RaTe(001) in No. 225, 10.7 Å film / DFT-r2SCAN / ionisation energy 4.4 eV
Ga$_{2}$PAs, (0001)-oriented film, about 13 Å thick, with Al for the outermost Ga / rMGGAC (remark: doubtful: the run may have ended in a false, metastable or unconverged electronic or spin state) / work function φ 4.1 eV
Sr$_{5}$SnS$_{6}$ in No. 12 / PET-MAD-S 1.6 (machine-learned potential) / incompressibility 53 GPa
Y2CuTe in P21/m, Co substituting for Cu, 1 in 8 / DFT-PBEsol / density of states within about 0.4 eV of the Fermi energy 0.712 states/eV per atom
MgHgS$_{2}$ in No. 166 / WC / calculated largest eigenvalue gap in the neighborhood of the Fermi level 1.397 eV / calculated E$_{gap}$ (HOMO-LUMO) 1.397 eV
PdCu$_{8}$(100) in No. 139, 7.6 Å film / DFT-HSE06 / density of states within about 0.2 eV of the Fermi energy 0.250 states/eV per atom
La$_{3}$PdSn$_{3}$Ge$_{2}$ in No. 157 / DFT-r2SCAN / a-axis lattice constant 7.734 Å / lattice parameter c 4.443 Å
TaSi$_{2}$ in No. 151, $\mathrm{Ca_{Ta}}$, 1 in 9 / DFT-PBEsol / density of states within about 0.4 eV of the Fermi energy 0.273 states/eV per atom
Ta$_{5}$WAs$_{6}$ in No. 38 / PET-OMAD-S (machine-learned potential) / formation energy -0.4 eV atom⁻¹
Ti$_{3}$CuGa$_{3}$ in No. 12, $\mathrm{Ti_{Ga}}^{0}$ (next to 1 Cu, 3 Ga and 7 Ti), 42-atom cell, from the pure elements / DFT-HSE06 (remark: doubtful: it includes the strain energy of another functional's geometry) / E$_{f}$ 1.6 eV
MgAg$_{2}$Cu in No. 119 / EAM (force field) (remark: without LO-TO splitting) / highest phonon wavenumber at q = 0 (without LO–TO splitting) 296 cm^-1
Mo6CoRh in Pm-3 / HSE12s / calculated E$_{gap}$ 0.0 eV